Calculated properties

## Si$_{13}$F$_{42}$ (space group Pm)
r2SCAN with independent particles and HSE06's gap, at 589 nm results
double refraction at 589 nm (if that is longer than the direct-gap wavelength): 0.204
refractive index n at 589 nm (below the direct band gap): 1.37

## gallium selenide Ga$_2$Se$_5$ (space group I4/m)
r2SCAN with independent particles and HSE06's gap, at 589 nm results
double refraction at 589 nm (if that is longer than the direct-gap wavelength): 1.229
refractive index n at 589 nm (below the direct band gap): 3.84

## aluminium antimonide (space group F$\bar{4}$3m)
r2SCAN with independent particles and G0W0's gap, at 589 nm results
double refraction at 589 nm (if that is longer than the direct-gap wavelength): 0.000
refractive index n at 589 nm (below the direct band gap): 3.55

## GeSb$_{12}$O$_{20}$ (space group I23)
r2SCAN with independent particles and HSE06's gap, at 589 nm results
double refraction at 589 nm (if that is longer than the direct-gap wavelength): 0.000
refractive index n at 589 nm (below the direct band gap): 2.42

## Si$_3$F$_{10}$ (space group P1)
r2SCAN with independent particles and HSE06's gap, at 589 nm results
double refraction at 589 nm (if that is longer than the direct-gap wavelength): 0.233
refractive index n at 589 nm (below the direct band gap): 1.37

## zinc tin oxide ZnSnO$_2$ (space group Pbca)
r2SCAN with independent particles and HSE06's gap, at 589 nm results
double refraction at 589 nm (if that is longer than the direct-gap wavelength): 0.027
refractive index n at 589 nm (below the direct band gap): 2.26

## Dy$_9$S$_8$F$_{11}$ (space group C2/m)
r2SCAN+rVV10 with independent particles and HSE06's gap, at 589 nm results
remark: 4f levels left out
double refraction at 589 nm (if that is longer than the direct-gap wavelength): 0.233
refractive index n at 589 nm (below the direct band gap): 2.36

## Ba$_2$ZrSbO$_6$ (space group R3)
r2SCAN with independent particles and HSE06's gap, at 589 nm results
double refraction at 589 nm (if that is longer than the direct-gap wavelength): 0.047
refractive index n at 589 nm (below the direct band gap): 2.22

## silver tantalum niobium oxide Ag$_2$TaNbO$_6$ (space group R3)
r2SCAN with independent particles and HSE06's gap, at 589 nm results
double refraction at 589 nm (if that is longer than the direct-gap wavelength): 0.066
refractive index n at 589 nm (below the direct band gap): 2.39

## lanthanum gallium titanium oxide La$_5$GaTi$_4$O$_{17}$ (space group Pnnm)
r2SCAN with independent particles and HSE06's gap, at 589 nm results
double refraction at 589 nm (if that is longer than the direct-gap wavelength): 0.037
refractive index n at 589 nm (below the direct band gap): 2.22

## ZnSn2O3 (space group Cmc21)
r2SCAN with independent particles and HSE06's gap, at 589 nm results
double refraction at 589 nm (if that is longer than the direct-gap wavelength): 0.055
refractive index n at 589 nm (below the direct band gap): 2.37